First-principles data

formula; case; functional; remark; energy of the hydroxyl pair with respect to the undissociated molecule [eV]
one H₂O impurity, intact or dissociated to a hydroxyl pair, in a-Ga-Zn-O (Ga:Zn = 1:2); at a site beside a void where it rests at charge 0 as two hydroxyls, with O bonded to Ga at 1.86 Å, Ga at 1.88 Å, and O bonded to Zn at 2.01 Å, Zn at 2.06 Å, Zn at 2.07 Å; DD-PBE0; "a learned potential made the glass; not checked against measurements, and a related check on crystals missed; one site in one model; includes a lasting rearrangement of the glass"; -0.31